First-principles data

crystal	system	method	remark	result
a-SiO₂ with 4.1 surface OH sites per nm²	etch step (*O)3SiF + CF4(g) → (*O)2SiF2 + *OCF3 (CF4 breaking the Si-O back bond), fourfold-coordinated Si, initially 1.56 Å from F and 1.61/1.62/1.63 Å from its O neighbors, 1.63 Å bond dissociates, 1.45 nm² simulation cell	transition-state theory on HSE06-D3(BJ)//r²SCAN+rVV10 with a ωB97M-V cluster correction	r2SCAN+rVV10 missed its lab check on barriers; one patch of a glass that a learned potential made; one site of one small amorphous model; the surface is metastable, as it has a lower form	decadic logarithm of the barrier-crossing frequency per vacant site in s⁻¹ from the gas at 1 Torr and 25 °C -43.9; decadic logarithm of the barrier-crossing frequency per vacant site in s⁻¹ from the gas at 1 Torr and 250 °C -24.1; decadic logarithm of the barrier-crossing frequency per vacant site in s⁻¹ from the gas at 1 Torr and 600 °C -13.3; log₁₀ of the surface reaction rate constant k (s⁻¹) from the adsorbed state at 25 °C -41.9; log₁₀ of the surface reaction rate constant k (s⁻¹) from the adsorbed state at 250 °C -18.8; log₁₀ of the surface reaction rate constant k (s⁻¹) from the adsorbed state at 600 °C -6.5
Si(001)-(2×1) with all other surface sites capped by Cl	reaction GaCl3(g) → GaCl2* + Cl* (dissociative adsorption) at the two atoms of one dimer (bare Si and bare Si), 2.36 nm² supercell	transition-state theory on HSE06-D3(BJ)//r²SCAN+rVV10 with a ωB97M-V cluster correction	r2SCAN+rVV10 missed its lab check on barriers; the saddle may be that of another motion	log10 of the number of barrier crossings per second per free site from the gas at 1 Torr, 800 °C 4.4; log10 of the number of barrier crossings per second per free site from the gas at 1 Torr, 1000 °C 4.0; log10 k (s⁻¹) for barrier crossing from the adsorbed state, 400 °C 9.4; log10 k (s⁻¹) for barrier crossing from the adsorbed state, 600 °C 10.2; log10 k (s⁻¹) for barrier crossing from the adsorbed state, 800 °C 10.7; log10 k (s⁻¹) for barrier crossing from the adsorbed state, 1000 °C 11.1